With HSE06, we obtain for La on Hf's site next to Ta on Hf's site in HfO2 (Pca21) (charge +1, spin 1/2, about C1 symmetry, nucleus: Hf with 7 O at 2.02 to 2.24 Å, 2.09 Å from the atom with the most spin) (remark: a lower, rearranged state exists; the electron may be partly the host's own; the isotropic part lacks core polarization) a principal component of A(¹⁷⁷Hf) with the smallest absolute value of -23.7 MHz, a ¹⁷⁷Hf HFC principal value A_ii (second largest in magnitude) of -25.4 MHz and a ¹⁷⁷Hf principal hyperfine coupling constant (largest in magnitude) of -27.3 MHz.